zinc-blende Ge<sub>0.5</sub>Si<sub>0.5</sub>, Au substitutional on Ge, ordered model, charge +1
functional: r²SCAN
remark: rough, as its electronic state depends on the k-points
off-center displacement of Au: 0.13 Å